Calculated properties

- +0.6% strained GaAs with Ge doping of 2 × 10¹⁶ cm⁻³: VASP (r²SCAN) dopant binding energy EB 24.7 meV, rms radius r_rms 3.82 nm, carrier freeze-out temperature 94.5 K
- strained InP:Mg with N_Mg = 2.3×10¹³ cm⁻³ and ε = +0.6%: VASP (PBEsol) dopant binding energy EB 28.3 meV, rms radius r_rms 3.49 nm, carrier freeze-out temperature 38.8 K